According to HSE06, a C-on-O substitution (site 3 of 3) in KBa3Nb4O12 [P4/mmm] (1 out of 24) (remark: doubtful) has a substitution energy E_sub of 5.74 eV.
At the r2SCAN level, a Ta-on-Pt substitution in pyrite-type platinum pernitride (1 out of 8) shows a total magnetic moment per cell of 0.994 μB and a highest spin moment of any atom of 0.581 μB.
At the vdW-DF-C09 level, FeCoPtNi [R3m] shows an electronic density of states near the Fermi level (within about 0.2 eV) of 1.222 states/eV per atom, an average vF of 2.579 10⁵ m/s, a spin polarisation in the vicinity of the Fermi level of -69.13 % and a highest spin moment of any atom of 2.650 μB.
According to r2SCAN-L, the (001) face of Ca8Mg2Rh [C2/m] (13.4 Å thick film) (remark: doubtful: it includes the strain energy of another functional's geometry) has a surface energy γ of 0.51 J/m^2.
At the LDA level, the (110) surface of MnPdGa2 [P4/mmm] (7.9 Å film) (remark: doubtful: it includes the strain energy of another functional's geometry) shows a surface energy γ of 1.74 J/m^2.
According to LDA, a W-on-Pu substitution in PuZn2 [Fd-3m] (1 out of 8) (remark: doubtful: it includes the strain energy of another functional's geometry) has a substitution energy E_sub of 2.06 eV.
At the r2SCAN level, Ru on a lattice site in aluminum (Al) [I4/mmm] (x_Ru = 1.56%) shows an electronic density of states near the Fermi level (within about 0.4 eV) of 0.347 states/eV per atom.
According to PBEsol, the (010) surface of Y3GeTe2 [C2/m] (12.7 Å film) has a vacuum work function of 3.51 eV.